Compound, Case, Method, Remark, Result
interstitial H at the Σ5 (310)[001] symmetric tilt grain boundary in CsCl-type IrAl, one solute atom per 0.85 nm², r2SCAN, not checked against measurements, segregation energy from an interstitial site in bulk IrAl (negative if bound) (most stable site) -1.62 eV
Pca2_1 Hf0.5Zr0.5O2 (100) slab in vacuum (6 cation layers), "polar axis c, Hf and Zr in alternate planes, 1×2 cell, bare, doped with 1 Ge for Hf per 51 Å² cell, dopants in the outermost cation layer at the face with the lower vacuum level before doping", PBEsol on r²SCAN+rVV10 geometries, the same calculation in r2SCAN+rVV10 missed its lab check; the doped film is only metastable; includes the doped film's leaving its phase with the dopants in the middle, segregation energy from the film's middle (negative if favorable) -0.494 eV per Ge
gas-phase release of a singly charged hydrogen cation from GeH2(PH3)⁺ to form GeH(PH3), -, ωB97M-V//ωB97X-D3(BJ), not checked against measurements, dissociation energy at 0 K 8.75 eV
"dicobalt hexacarbonyl tert-butylacetylene adsorbed on hydroxylated monoclinic ZrO2(-111), with 4.5 bridging OH per nm²", "coverage 0.75 per nm², reacted: 1 of its O on 1 Zr, 1 of its Co on 1 O, rearranged, and in the adsorbate 1 Co-C bond opened and 1 C-C and 1 Co-C bonds formed, and in the surface 1 Zr-O bond opened", ωB97M-V//r²SCAN+rVV10, not checked against measurements; other products may be lower, reactive adsorption energy from the gas (negative if exothermic) -1.43 eV
wurtzite-type AlN with zinc substituted on 25% and titanium on 25% of the cation sites, "stress-free, one quasi-random Al24Zn12Ti12N48 cell, lowest unconstrained path found for polarization reversal in 48 formula units", r²SCAN+rVV10, not checked against measurements; may be too low, switching barrier 77.6 meV per formula unit
α-cristobalite SiO2(101) surface with 4.9 single silanol groups per nm², "surface O atom (bonded to H and Si, and to Ga of the adsorbate; donating an H bond to O; 0.1 Å below the adsorbate-free surface's top heavy atom) beside the adsorbed product of the step O-GaEt2* + H2O → O-GaEt(OH)* + C2H6 (earlier: GaEt3 binds at O-H and loses Et as C2H6), coverage 0.61 per nm²", r²SCAN on r²SCAN+rVV10 geometries, the product may have lower forms, "Bader charge of O (ground state) -1.46 e; Bader charge of O (with the core hole, counting its charge) -1.03 e"
"amorphous Si3N4 film surface with NH2 and NH site densities of 4.3 and 4.3 nm⁻², respectively", "reaction N-H* + Mo(NMe2)4 → N-Mo(NMe2)3* + HNMe2 (Mo(NMe2)4 = tetrakis(dimethylamido)molybdenum), 1.16 nm² cell", rev-vdW-DF2//r²SCAN+rVV10, not checked against measurements; a structure isn't fully relaxed; its edge-sharing tetrahedra may be unusually reactive; one patch of a glass that a learned potential made; the gaseous product is hardly bound there; the slab has a lower form, reaction energy (from the separated reactants to the adsorbed products) -0.16 eV
bare Mo(110), "MoO2Br2 adsorbed on a full inhibitor layer of acetylacetone (enol) (bound by Hacac → C5H7O2* + ½ H2; 3.3 per nm²), 1.54 nm² cell, gas at 10 Pa", transition-state theory on optB88-vdW//r²SCAN+rVV10, "not checked against measurements; it binds more strongly between the inhibitors; rates may be too high at low temperature; the adsorbed precursor is ionized, so this holds only at about one per cell; with estimated vibrations", "log10 of the equilibrium fractional coverage by the intact molecule, ignoring reactions (400 °C) -7.4"
"amorphous multicomponent oxide with In, Ga and Zn cations in a mole ratio of 3:2:1", "In atom (with a share of the trapped electrons; neighbours O at 2.07, 2.18, 2.22, 2.31 and 2.48 Å; nearest metal In at 2.87 Å; 4.16 Å from the defect) at interstitial H (charge -1; as a hydroxyl; nearest metals Zn at 2.5 Å, Ga at 2.5 Å, In at 2.7 Å, In at 2.8 Å and Ga at 3.0 Å)", LAK ΔSCF on r²SCAN geometries, "not checked against measurements; a learned potential made the glass; metals trap two of the electrons, and in HSE06 such forms are almost never as stable as charge +1; without the cell's charged background, about 0.2 eV higher per unit of positive charge", core-level In 3d binding-energy shift (relative to its element's mean in the defect-free film) -0.18 eV
"amorphous multicomponent oxide with In, Ga and Zn cations in a mole ratio of 2:1:1", "O atom (bonded to 1 Ga and 2 Zn; 2.59 Å from the defect) at an O vacancy (charge 0; the missing O was bonded to 1 In, 1 Ga and 2 Zn; nearest metals In at 1.5 Å, Ga at 1.8 Å, Zn at 1.8 Å, Zn at 2.8 Å and Ga at 3.7 Å)", r2SCAN, such values missed their lab check; a learned potential made the glass, quadrupole coupling C_Q of ¹⁷O 4.61 MHz; field-gradient asymmetry η 0.07
the product complex of the gas-phase ligand exchange RhF6 + AlCl3 → RhClF5 + AlCl2F, quartet, PW6B95-D3(BJ)//ωB97X-D3(BJ), not checked against measurements, enthalpy at 298 K relative to the separated reactants -284.2 kJ/mol
low-density amorphous InGaZnO4 (4.75 g/cm³), "O atom (bonded to 1 Ga and 2 Zn; 3.97 Å from the defect) at interstitial H (charge -1; as a hydroxyl; nearest metals Ga at 2.4 Å, Zn at 2.7 Å, In at 2.7 Å, In at 2.9 Å and Ga at 2.9 Å)", r2SCAN, "such values missed their lab check; a learned potential made the glass; it may ionize in a larger cell; metals trap two of the electrons, and in HSE06 such forms are almost never as stable as charge +1", quadrupole coupling C_Q of ¹⁷O 5.32 MHz; field-gradient asymmetry η 0.37